DFT results

Ni7Li5 (Pmm2) by PBEsol => average DOS within approximately ±0.4 eV of the Fermi level 1.022 states/eV per atom, near-EF spin polarization -30.43 %, maximum local spin moment 0.414 Bohr magnetons
Hf8Al2C3N3 (P-3m1) by BLYP => average DOS within approximately ±0.4 eV of the Fermi level 0.261 states/eV per atom
Ti₃Nb₂CN₄ (I4mm, No. 107), neutral niobium-site vacancy (next to 4 C and 2 N), supercell of 50 atoms by HSE06 => average DOS within approximately ±0.4 eV of the Fermi level 0.231 states/eV per atom
Sc2Pt3CuSi4 (P-4m2) by OFR2 => average DOS within approximately ±0.4 eV of the Fermi level 0.445 states/eV per atom
Hf6VSb2 (P31m), neutral Hf vacancy (14-fold site), 27-atom cell by r2SCAN+rVV10 => average DOS within approximately ±0.4 eV of the Fermi level 0.695 states/eV per atom
Hf₂TiN₃ (P2₁/m, No. 11), substitutional sulfur on the nitrogen site (next to 5 Hf and 1 Ti), on 1 of 12 sublattice sites by HSEsol => average DOS within approximately ±0.4 eV of the Fermi level 0.289 states/eV per atom
Ca₂Mg₃Au₂Ga (Cm, No. 8), neutral magnesium-site vacancy (next to 3 Au, 5 Ca and 4 Mg), supercell of 48 atoms by PBEsol => average DOS within approximately ±0.4 eV of the Fermi level 0.495 states/eV per atom
MgY₄Ag₅ (P4/mmm, No. 123) by WC => average DOS within approximately ±0.4 eV of the Fermi level 0.756 states/eV per atom
Ge₂BiGaTe₅ (R3m, No. 160), neutral germanium antisite on the bismuth site, supercell of 36 atoms by HSE06 (remark: doubtful) => average DOS within approximately ±0.4 eV of the Fermi level 0.236 states/eV per atom
ScMn₆Ge₆ (P6/mmm, No. 191), substitutional arsenic on the germanium site (site 3 of 3), on 1 of 18 sublattice sites by HSE03 => average DOS within approximately ±0.4 eV of the Fermi level 0.463 states/eV per atom, near-EF spin polarization -35.28 %, total magnetic moment per cell 52.74 Bohr magnetons, maximum local spin moment 3.347 Bohr magnetons
Ti5GeSi2 (Fmmm), As substituting for Si, 1 in 8 by HSE06 => average DOS within approximately ±0.4 eV of the Fermi level 0.716 states/eV per atom
Fe₃Co₃Ni (Fmm2, No. 42) by PBEsol => average DOS within approximately ±0.4 eV of the Fermi level 1.101 states/eV per atom, near-EF spin polarization -26.27 %, maximum local spin moment 2.494 Bohr magnetons